Simulation summary

1. Rh₂ScSn (Fm3̄m): r2SCAN meta-GGA formation energy from the elements -0.92 eV/atom
2. MoP₄V₃ (P6̄m2): r2SCAN meta-GGA formation energy from the elements -0.84 eV/atom
3. CaGe₂Ru₂ (I4/mmm): r2SCAN meta-GGA formation energy from the elements -0.56 eV/atom
4. Ga₃O₉Sc₂Tl (P6₃cm): r2SCAN meta-GGA formation energy from the elements -2.43 eV/atom
5. BaHg₂Li₃ (P6/mmm): DFT (PBEsol) formation energy from the elements -0.38 eV/atom
6. Ga4GeS4 (I-4): r2SCAN+rVV10 formation energy from the elements -0.66 eV/atom
7. lead sulfite (R3m): r2SCAN meta-GGA formation energy from the elements -1.32 eV/atom; vs experiment: PbSO3 (phase not stated): formation enthalpy -669.9 kJ/mol (298 K)
8. In3TeI (Cmcm): r2SCAN+rVV10 formation energy from the elements -0.25 eV/atom